DFT results

(110) In3NP2 surface (Cmc21, orthorhombic), 3.8 Å film by PBEsol => IP 5.5 eV
(010) Sc6PtSe5 surface (C2/m, monoclinic), 11.5 Å film by r²SCAN => IP 3.0 eV